Computed values

amorphous InGaO_x (In/Ga = 1/2), O atom (bonded to 4 Ga; 2.71 Å from the defect) at an O vacancy (charge 0; the missing O was bonded to 1 In and 2 Ga; nearest metals Ga at 1.6 Å, In at 1.7 Å, Ga at 1.9 Å, Ga at 3.0 Å and Ga at 3.4 Å)
functional: LAK on r2SCAN geometries
remark: such values missed their lab check; a learned potential made the glass; the sign means little, as η is near 1
electric quadrupole coupling constant C_Q of the O-17 nucleus: 2.36 MHz

amorphous InZnO_x (In/Zn = 2/1), O atom (bonded to 3 In and 1 Zn at 1.93 to 2.30 Å), pristine structure from quench run 8
functional: r2SCAN with semicore states
remark: such values missed their lab check; a learned potential made the glass
electric quadrupole coupling constant C_Q of the O-17 nucleus: -1.62 MHz